Nb$_2$Cr intermetallic (#140) by MACE-MPA-0 (machine-learned potential) (remark: without LO-TO splitting) => highest Γ-point phonon frequency 216 1/cm
titanium zinc cobalt nitride (Ti$_4$ZnCoN$_2$) (#38), +1.2% biaxial strain in the (010) plane by PBEsol (remark: without LO-TO splitting) => highest Γ-point phonon frequency 633 1/cm
Sc$_2$Pd$_2$CuAu intermetallic (#38), on the lattice of Sc2Pd2AgAu by PBEsol (remark: without LO-TO splitting) => highest Γ-point phonon frequency 236 1/cm
ordered In$_{0.5}$Ga$_{0.5}$S$_{0.5}$Se$_{0.5}$ (#186), +1.5% shear strain between [1-100] and [0001] by r2SCAN+D3(BJ) (remark: without LO-TO splitting) => highest Γ-point phonon frequency 312 1/cm
1T-stannic selenide (#164), +1.5% uniaxial strain along [11-20] by r2SCAN+D3(BJ) (remark: without LO-TO splitting) => highest Γ-point phonon frequency 248 1/cm
strontium silver selenide (SrAg$_2$Se$_2$) (#164) by PET-OMAD-S (machine-learned potential) (remark: without LO-TO splitting) => highest Γ-point phonon frequency 164 1/cm
MoWGe4 (Cmmm) by HSE06 (remark: without LO-TO splitting) => highest Γ-point phonon frequency 280 1/cm
CuPbAsO$_4$ (#2), +1.5% biaxial strain in the (001) plane by PBEsol (remark: without LO-TO splitting) => highest Γ-point phonon frequency 778 1/cm
YHgO6I (P312), on the lattice of AcHgO6I by r2SCAN (remark: without LO-TO splitting) => highest Γ-point phonon frequency 627 1/cm
Hg2ZnSSe2 (Imm2) by MACE-MPA-0 (machine-learned potential) (remark: without LO-TO splitting) => highest Γ-point phonon frequency 234 1/cm
ordered In$_{0.5}$Al$_{0.25}$Ga$_{0.25}$S (#8), -0.5% biaxial strain in the (010) plane by PBEsol (remark: without LO-TO splitting) => highest Γ-point phonon frequency 468 1/cm
Rb$_2$HgGeSe$_4$ (#121), -0.5% biaxial strain in the (100) plane by PBEsol (remark: without LO-TO splitting) => highest Γ-point phonon frequency 264 1/cm